Within PBEsol+D3(BJ), rhombohedral NaAgN₂O₆ (space group R3̄, rhombohedral) is found to have an E_f of -0.78 eV atom⁻¹.

Within r2SCAN, B19 VPt (space group Pmma) (+4.5% uniaxial strain along [001]) is found to have a lowest zone-centre optic mode frequency (negative when imaginary) of 86.99 1/cm.

Within HISS, TiCu2Si (space group F-43m) is found to have an average DOS within approximately ±0.2 eV of the Fermi level of 0.446 states/eV per atom and an average Fermi velocity of 4.527 10⁵ m/s.

ScInS2 (space group P63/mmc) (-3% biaxial strain in the (0001) plane) was studied in PBEsol, where its atomic volume equals 20.4 Å³ per atom.